{"formula": "FeNb₉Ru₂", "sg": "C2/m, #12", "xc": "PET-OMat-S (machine-learned potential)", "transverse speed of sound in a polycrystal [km/s]": 2.592, "elastic Debye temperature [K]": 338.8}
{"formula": "AlGaPoS₄", "sg": "I4̄, #82", "xc": "rVV10+SOC", "transverse speed of sound in a polycrystal [km/s]": 2.122, "elastic Debye temperature [K]": 238.6}
{"formula": "Ag₃Mg₄PtSb₄", "sg": "P4̄3m, #215", "xc": "PET-OMAD-S (machine-learned potential)", "transverse speed of sound in a polycrystal [km/s]": 1.728, "elastic Debye temperature [K]": 206.6}
{"formula": "AlCuInLiSe₄", "sg": "I4̄, #82", "xc": "GGA-PBEsol", "transverse speed of sound in a polycrystal [km/s]": 2.044, "elastic Debye temperature [K]": 238.9}
{"formula": "KNaTl2O2", "sg": "Cm", "xc": "HSE06", "transverse speed of sound in a polycrystal [km/s]": 1.351, "elastic Debye temperature [K]": 158.4}
{"formula": "ordered Bi₂Te₁.₅S₁.₅", "sg": "Pmn2₁, #31", "xc": "PET-OMAD-S+D3(BJ) (machine-learned potential)", "remark": "doubtful: it relaxed to a cell whose proportions differ from the given one's by over 8%", "transverse speed of sound in a polycrystal [km/s]": 1.382, "elastic Debye temperature [K]": 151.9}
{"formula": "SnGe4", "sg": "Imma", "xc": "GGA-PBEsol", "transverse speed of sound in a polycrystal [km/s]": 2.594, "elastic Debye temperature [K]": 292.6}
{"formula": "AgAu₂Ni", "sg": "Cm, #8", "xc": "EAM (force field)", "transverse speed of sound in a polycrystal [km/s]": 1.554, "elastic Debye temperature [K]": 209.2}
{"formula": "CdLi₂S₃SiTe", "sg": "Cm, #8", "xc": "GGA-PBEsol", "transverse speed of sound in a polycrystal [km/s]": 2.167, "elastic Debye temperature [K]": 257.2}
{"formula": "O₈ScV₂Y", "sg": "I4̄, #82", "xc": "GGA-PBEsol", "transverse speed of sound in a polycrystal [km/s]": 3.475, "elastic Debye temperature [K]": 523.2}
{"formula": "ordered Sn₀.₅GeSi₁.₅N₄", "sg": "R3̄m, #166", "xc": "LDA", "transverse speed of sound in a polycrystal [km/s]": 5.867, "elastic Debye temperature [K]": 914.2}
{"formula": "TiPtSi", "sg": "P63mc", "xc": "LDA", "transverse speed of sound in a polycrystal [km/s]": 2.724, "elastic Debye temperature [K]": 370.5}
{"formula": "ordered Hf₁.₅Ti₁.₅MoGa₂", "sg": "C2/m, #12", "xc": "SevenNet-0 (machine-learned potential)", "transverse speed of sound in a polycrystal [km/s]": 1.382, "elastic Debye temperature [K]": 181.0}
{"formula": "ordered Ba₀.₅Sr₀.₂₅Ca₀.₂₅Se", "sg": "P2/m, #10", "xc": "GGA-PBEsol", "transverse speed of sound in a polycrystal [km/s]": 2.327, "elastic Debye temperature [K]": 244.4}
{"formula": "Co₄Ir", "sg": "I4/m, #87", "xc": "GGA-PBEsol", "transverse speed of sound in a polycrystal [km/s]": 3.165, "elastic Debye temperature [K]": 469.3}
{"formula": "yttrium tantalate", "sg": "Cmc2₁, #36", "xc": "GGA-PBEsol", "transverse speed of sound in a polycrystal [km/s]": 3.180, "elastic Debye temperature [K]": 445.2}